Simulation summary

Task: estimate the r2SCAN+rVV10 result for cubic GaN (110) with a MoO3 (100) overlayer.
Answer: work of interfacial separation 0.33 J/m², minimum interfacial distance 2.07 Å and interface dipole barrier 0.56 eV